When the complex formed by a Sc substitutional on Hf and a Sn substitutional on Hf (Sc_Hf–Sn_Hf) in monoclinic hafnium(IV) oxide (charge 0, spin 1/2, about C1 symmetry, nucleus: O with 2 Hf at 2.14 to 2.23 Å and 1 Sc at 2.19 Å, with the most spin) is calculated with HSE, the isotropic ¹⁷O hyperfine coupling a is -44.7 MHz, the axial ¹⁷O hyperfine coupling b (A∥ = a + 2b) is -122 MHz, the quadrupole coupling eQVzz/h of ¹⁷O is -14.4 MHz, the field-gradient asymmetry η is 0.09, the net spin on the atom (in its Voronoi cell) is 0.827 electrons and the net s spin on the atom (in its PAW sphere) is 0.012 electrons.

When the complex formed by a Mg substitutional on Al and H at an interstitial site (Mg_Al–Hᵢ) in θ-aluminum(III) oxide (charge -1, spin 1/2, on the Al site with 6 O at a mean 1.93 Å, about C1 symmetry, nucleus: O with 3 Al at 1.79 to 1.95 Å and 1 Mg at 2.07 Å, 2.3 Å from the atom with the most spin) is calculated with PBEsol on HSE06 geometries (remark: this charge is never the stable one), the isotropic ¹⁷O hyperfine coupling a is -30.7 MHz, the axial ¹⁷O hyperfine coupling b (A∥ = a + 2b) is -5.63 MHz, the quadrupole coupling eQVzz/h of ¹⁷O is 2.23 MHz and the net spin on the atom (in its Voronoi cell) is 0.035 electrons.

We ran r2SCAN on HSE06 geometries on a Bi substitutional on Zr (Bi_Zr) in monoclinic zirconium(IV) oxide [P2₁/c] (charge 0, spin 1/2, about C1 symmetry, nucleus: O with 3 Zr at 2.16 to 2.27 Å and 1 Bi at 2.28 Å, 2.28 Å from the atom with the most spin) (remark: this charge is never the stable one; in a test radical the isotropic part was over 25% off the all-electron value) and found that its isotropic ¹⁷O hyperfine coupling a is -28.4 MHz and its axial ¹⁷O hyperfine coupling b (A∥ = a + 2b) is -15.3 MHz.